DFT results

reaction Ru(MeCp)2* → Ru(cyclo[C(CH2)CHCHCHCH])(MeCp)* + H* on Ru(0001) precovered with 7.5 CO per nm², cell cross-section 1.59 nm^2 by RPBE//rev-vdW-DF2 (remark: any barrier to entering the layer is left out) -> energy of the activated complex relative to the reactant in the gas phase 2.15 eV